Computed values

Q: What does DFT-r2SCAN give for Zr6C3O2 [C2/m, monoclinic]?
A: The superconducting gap is 0.033 meV, the London penetration depth is 66 nm, the coherence length is 2300 nm, the Sommerfeld coefficient with phonon enhancement is 9.4 mJ/(K² mol of formula units), the states of both spins at Fermi level is 0.27 per eV per atom and the plasma energy is 3.5 eV.

Task: estimate the DFT-r2SCAN result for MoNiP [P-62m, hexagonal].
Answer: superconducting gap 1.4 meV, gap spread 22 %, London penetration depth 98 nm, coherence length 15 nm, Sommerfeld coefficient with phonon enhancement 12 mJ/(K² mol of formula units) and states of both spins at Fermi level 0.96 per eV per atom

Task: estimate the DFT-r2SCAN result for YMgAg [P-62m, hexagonal].
Answer: superconducting gap 0.040 meV, London penetration depth 61 nm, coherence length 1500 nm, Sommerfeld coefficient with phonon enhancement 8.1 mJ/(K² mol of formula units), states of both spins at Fermi level 0.81 per eV per atom and plasma energy 3.8 eV

Task: estimate the PBEsol with spin–orbit coupling result for ThCoGa [P-62m, hexagonal].
Answer: superconducting gap 0.026 meV, London penetration depth 78 nm, coherence length 1800 nm, Sommerfeld coefficient with phonon enhancement 6.4 mJ/(K² mol of formula units), states of both spins at Fermi level 0.66 per eV per atom and plasma energy 3.0 eV